Calculated properties

| Crystal | Space group | System | Method | Result |
|---|---|---|---|---|
| ordered HgS0.5Se0.5 | P-4m2 | under biaxial strain of +0.5% in the (001) plane | PBE | a-axis length 4.359 Å; unit-cell edge length c 6.097 Å; mass density 7.343 g cm⁻³; mean nearest-neighbour distance 2.639 Å; shortest center-to-vertex distance in the Hg coordination polyhedron 2.618 Å; distance from mercury to the furthest atom in its first coordination sphere 2.702 Å |
| TiZr2SSe5 | Cm | under uniaxial strain of -1% in the [010] direction | r2SCAN+D3(BJ) | a-axis length 13.77 Å; lattice constant b 3.654 Å; unit-cell edge length c 8.825 Å; mass density 5.111 g cm⁻³; mean nearest-neighbour distance 2.574 Å; shortest center-to-vertex distance in the S coordination polyhedron 2.436 Å |
| GaBPAs | R3m | - | r2SCAN | a-axis length 3.604 Å; unit-cell edge length c 18.10 Å; mass density 4.563 g cm⁻³; mean nearest-neighbour distance 2.157 Å |
| AlGa2P2N | P3m1 | under biaxial strain of -1.5% in the (11-20) plane | PBEsol | a-axis length 3.613 Å; unit-cell edge length c 8.772 Å; mass density 4.006 g cm⁻³; mean nearest-neighbour distance 2.112 Å; shortest center-to-vertex distance in the N coordination polyhedron 1.872 Å; distance from nitrogen to the furthest atom in its first coordination sphere 1.872 Å |
| ordered TiTa0.5Nb0.5N2 | R3m | under biaxial strain of -0.8% in the (0001) plane | r2SCAN | a-axis length 3.018 Å; unit-cell edge length c 30.60 Å; mass density 8.783 g cm⁻³; mean nearest-neighbour distance 2.138 Å; shortest center-to-vertex distance in the Ta coordination polyhedron 2.174 Å; distance from tantalum to the furthest atom in its first coordination sphere 2.183 Å |
| ordered Sr0.5Ca0.5SnO3 | Fm-3m | - | PBEsol | a-axis length 8.071 Å; mass density 5.827 g cm⁻³; mean nearest-neighbour distance 2.185 Å; shortest center-to-vertex distance in the Sn coordination polyhedron 2.018 Å; distance from tin to the furthest atom in its first coordination sphere 2.018 Å |
| MoTiTe4 | P-6m2 | - | rev-vdW-DF2 | a-axis length 3.623 Å; unit-cell edge length c 13.76 Å; mass density 6.944 g cm⁻³; mean nearest-neighbour distance 2.756 Å |
| NbPb2AlO6 | Pmm2 | - | PBE | a-axis length 3.958 Å; lattice constant b 7.883 Å; unit-cell edge length c 4.067 Å; mass density 8.250 g cm⁻³; mean nearest-neighbour distance 2.040 Å |
| ordered Cd0.75Hg0.25S0.75Se0.25 | Pm | under uniaxial strain of +3% in the [001] direction | PBEsol | a-axis length 6.765 Å; lattice constant b 4.124 Å; unit-cell edge length c 7.458 Å; mass density 5.690 g cm⁻³; mean nearest-neighbour distance 2.551 Å; shortest center-to-vertex distance in the Hg coordination polyhedron 2.543 Å |
| Hf2ZrS4Se2 | P3m1 | under biaxial strain of -1% in the (0001) plane | PBE+D3(BJ) | a-axis length 3.615 Å; unit-cell edge length c 17.62 Å; mass density 6.118 g cm⁻³; mean nearest-neighbour distance 2.566 Å; shortest center-to-vertex distance in the Hf coordination polyhedron 2.529 Å; distance from hafnium to the furthest atom in its first coordination sphere 2.663 Å |
| Bi2AgCoY2 | R3m | under biaxial strain of -2% in the (0001) plane | PBEsol | a-axis length 4.552 Å; unit-cell edge length c 23.08 Å; mass density 9.173 g cm⁻³; mean nearest-neighbour distance 2.734 Å; shortest center-to-vertex distance in the Ag coordination polyhedron 2.858 Å; distance from silver to the furthest atom in its first coordination sphere 3.015 Å |
| ZrHfCN | R3m | under biaxial strain of -0.8% in the (0001) plane | PBEsol | a-axis length 3.215 Å; unit-cell edge length c 15.97 Å; mass density 10.31 g cm⁻³; mean nearest-neighbour distance 2.272 Å; shortest center-to-vertex distance in the Zr coordination polyhedron 2.290 Å; distance from zirconium to the furthest atom in its first coordination sphere 2.311 Å |
| K4FeO3 | C2/m | - | PBE+U | a-axis length 12.03 Å; lattice constant b 5.060 Å; unit-cell edge length c 11.84 Å; β angle of the conventional unit cell 93.20 degrees |
| FeHfSe | F-43m | under uniaxial strain of +2.4% in the [111] direction | PBEsol | a-axis length 5.756 Å; mass density 10.92 g cm⁻³; mean nearest-neighbour distance 2.475 Å; shortest center-to-vertex distance in the Se coordination polyhedron 2.472 Å; distance from selenium to the furthest atom in its first coordination sphere 2.553 Å; ⟨ε⊥⟩ -0.748 % |
| SnTiPbSrO6 | F-43m | - | PBE | a-axis length 8.075 Å; mass density 7.031 g cm⁻³; mean nearest-neighbour distance 2.157 Å |
| TiNbGe2Si2 | C2 | +1.6% biaxial strain in the (100) plane | PBE | a-axis length 4.929 Å; lattice constant b 8.673 Å; unit-cell edge length c 5.107 Å; mass density 6.009 g cm⁻³; mean nearest-neighbour distance 2.616 Å; shortest center-to-vertex distance in the Ge coordination polyhedron 2.602 Å |